Computed values

Compound & Space group & Case & Functional & Theoretical smallest direct gap [eV] \\
\hline
ScHOSe & No. 11 & lattice parameters set to LuHOSe values & HSE06 hybrid DFT & 2.974 \\